Simulation summary

HfO2 in Pca21, F on O's site next to Mg on Hf's site, charge 0, spin 1/2, on the O site with 3 Hf at a mean 2.10 Å, about C1 symmetry, nucleus: F with 2 Hf at 2.10 to 2.22 Å and 1 Mg at 2.33 Å, part of the defect, 3.06 Å from the atom with the most spin
functional: DD-PBE0 on HSE06 geometries
remark: this charge is never the stable one; the electron may be partly the host's own
isotropic part of the fluorine-19 hyperfine coupling: -1.55 MHz
axial component b of the fluorine-19 hyperfine interaction (A∥ = a_iso + 2b): 3.87 MHz
net spin within the atom's Voronoi cell: 0.001 electrons

HfSiO4 in I41/amd, B on Si's site next to F on O's site, charge -1, spin 1/2, about Cs symmetry, nucleus: F with 2 Hf at 2.06 to 2.18 Å, part of the defect, 2.64 Å from the atom with the most spin
functional: PBEsol on HSE06 geometries
remark: this charge is never the stable one; in a test radical the isotropic part was over 25% off the all-electron value
isotropic part of the fluorine-19 hyperfine coupling: -1.94 MHz
axial component b of the fluorine-19 hyperfine interaction (A∥ = a_iso + 2b): 1.47 MHz

4H-SiC, Sc–F complex (Sc_Si–F_C), 4H polytype, charge -1, spin 1/2, on the hexagonal site of Si and the quasi-cubic site of C, about Cs symmetry, nucleus: F with 1 Si at 1.61 Å and 1 Sc at 2.02 Å, part of the defect, 2.02 Å from the atom with the most spin
functional: PBEsol on HSE06 geometries
remark: in a test radical the isotropic part was over 25% off the all-electron value
isotropic part of the fluorine-19 hyperfine coupling: 18.3 MHz
axial component b of the fluorine-19 hyperfine interaction (A∥ = a_iso + 2b): 50.3 MHz